| Compound | System | Functional | Remark | d(Cu–O) at the transition state for the bond being cleaved [Å] | Total net Bader charge of the adsorbed species in the TS geometry [e] | E_ZPE(TS) − E_ZPE(IS) [eV] |
|---|---|---|---|---|---|---|
| the reaction Cu(P(CH3)3)(acac)* → Cu(P(CH3)3)* + acac* on Al-terminated θ-CuAl2(001) precovered with 8.2 O per nm² | 1.83 nm² cell, acac: acetylacetonate | rev-vdW-DF2 | the layer has a lower arrangement that the search missed; the saddle has no imaginary mode on a rigid slab; the surface itself rearranges; counts from the reactant's rearranged layer; the search may have missed a lower arrangement of the layer; the saddle is mainly another motion than the bond's breaking | 2.19 | -2.00 | -0.01 |